formula  space group  method  net spin moment [μB per atom]
Pb4Cu2Se3S2  P-3m1, trigonal  r2SCAN  0.00
La2B5  P21/c, monoclinic  r2SCAN  0.00
Nb3Re4Al2  I4/mmm, tetragonal  r2SCAN  0.00
Be2Si2As3P  C2, monoclinic  r2SCAN  0.00
TaVO4  P-421m, tetragonal  r2SCAN+U  0.00
VS3  Pnnm, orthorhombic  r2SCAN  0.00
GeAs2 (germanium diarsenide)  Pmc21, orthorhombic  r2SCAN  0.00
NaN3 (sodium azide)  Pnnm, orthorhombic  r2SCAN  0.00
Sb2TeS2  Pnma, orthorhombic  r2SCAN+D4  0.00
Hg2W3MoSe6S2  P-3m1  r2SCAN+rVV10  0.00
SnICl  Pmn21, orthorhombic  rev-vdW-DF2  0.00
MgGa2SiN4  I-42m, tetragonal  HSE06  0.00
Ca3AlGeTe2  R3m, rhombohedral  r2SCAN+rVV10  0.00
TeSe2  P-3, trigonal  r2SCAN+rVV10  0.00
SnGeSe4  P4122, tetragonal  r2SCAN  0.00
W6MoRe2O24F3  C2/m, monoclinic  r2SCAN  0.00